Calculated properties

Crystal; Space group; Case; Method; Remark; Result
Ni2GeSi; No. 11; +2% uniaxial strain along [010], other dimensions held; PBE; -; "mean distance to the nearest neighbour 2.327 Å; shortest distance from Si to its first shell of neighbours 2.294 Å; longest distance from Si to its first shell of neighbours 2.433 Å"
Ga3As3H2; -; free-standing 2D crystal; PBE; doubtful; electron affinity 2.87 eV